Q: What does r2SCAN meta-GGA give for Cr at the (11-21)[1-100] symmetric tilt grain boundary of hcp Ru (optimal segregation site, A = 0.84 nm² per solute atom)?
A: The r_min(Cr–Ru) measured from the solute is 2.50 Å, the Bader partial charge of the Cr impurity atom is 0.86 e, the atomic magnetic moment of the Cr solute, Hirshfeld partitioning is 2.04 μB and the Voronoi cell volume of the Cr solute is 13.5 Å^3.